{"compound": "FePSe", "space_group": "Pmn21", "method": "r²SCAN with spin–orbit coupling", "orbital magnetic moment of iron with spins along c [μ_B]": 0.022, "orbital magnetic moment of selenium with spins along c [μ_B]": 0.003, "orbital moment per Fe atom (M ∥ a) [μ_B]": 0.018, "orbital moment per Se atom (M ∥ a) [μ_B]": 0.001}
{"compound": "MnCu2Au2", "space_group": "C2/m", "method": "r²SCAN with spin–orbit coupling", "orbital contribution to the Mn magnetic moment with spins oriented along [0.34 0 1] [μ_B]": -0.010, "Mn orbital moment for magnetization along the b axis [μ_B]": 0.000}
{"compound": "InCrF6", "space_group": "C2/m, no. 12", "method": "r²SCAN with spin–orbit coupling", "orbital contribution to the Cr magnetic moment with spins oriented along [1 0 −0.72] [μ_B]": -0.026}
{"compound": "GaCrF3", "space_group": "P-1, no. 2", "method": "r²SCAN with spin–orbit coupling", "orbital contribution to the Cr magnetic moment with spins oriented along [1 0.69 0.18] [μ_B]": -0.031, "orbital contribution to the Cr magnetic moment with spins oriented along [0.15 −0.06 1] [μ_B]": -0.011}
{"compound": "Mn3FeN3", "space_group": "P63/mmc", "method": "r²SCAN with spin–orbit coupling", "orbital magnetic moment of manganese with spins along c [μ_B]": 0.003, "orbital magnetic moment of iron with spins along c [μ_B]": 0.022, "orbital moment per Mn atom (M ∥ a) [μ_B]": -0.002, "orbital moment per Fe atom (M ∥ a) [μ_B]": 0.045}
{"compound": "Hf3VP4", "space_group": "P3m1, no. 156", "method": "r²SCAN with spin–orbit coupling", "orbital contribution to the V magnetic moment with spins oriented along [0.50 1 −0.41] [μ_B]": -0.022}
{"compound": "FeBe5", "space_group": "F-43m, no. 216", "method": "r²SCAN with spin–orbit coupling", "orbital magnetic moment of iron with spins along c [μ_B]": 0.062, "orbital moment per Fe atom (M ∥ a) [μ_B]": 0.070}
{"compound": "Cr2FeRhN", "space_group": "Pmm2", "method": "r²SCAN with spin–orbit coupling", "orbital magnetic moment of iron with spins along c [μ_B]": 0.038, "Fe orbital moment for magnetization along the b axis [μ_B]": 0.062, "Rh orbital moment for magnetization along the b axis [μ_B]": 0.014}
{"compound": "Rh3Pd2Pt3", "space_group": "C2/m", "method": "r²SCAN with spin–orbit coupling", "orbital contribution to the Pd magnetic moment with spins oriented along [1 0 −0.38] [μ_B]": 0.004, "Pd orbital moment for magnetization along the b axis [μ_B]": 0.023}
{"compound": "Mn2Co2NiPtAl2", "space_group": "P-4m2", "method": "r²SCAN with spin–orbit coupling", "orbital moment per Al atom (M ∥ a) [μ_B]": -0.002}
{"compound": "RbAg2FeV2O8", "space_group": "P-3, no. 147", "method": "r²SCAN with spin–orbit coupling", "orbital contribution to the Fe magnetic moment with spins oriented along [0.03 0.02 1] [μ_B]": 0.013, "orbital contribution to the Fe magnetic moment with spins oriented along [1 0 −0.01] [μ_B]": 0.016}
{"compound": "Ca3CrTa3N8", "space_group": "R-3m, no. 166", "method": "r²SCAN with spin–orbit coupling", "orbital contribution to the Cr magnetic moment with spins oriented along [0.50 1 −0.27] [μ_B]": -0.021, "orbital contribution to the Ta magnetic moment with spins oriented along [0.50 1 −0.27] [μ_B]": -0.001, "orbital moment per Cr atom (M ∥ a) [μ_B]": -0.019}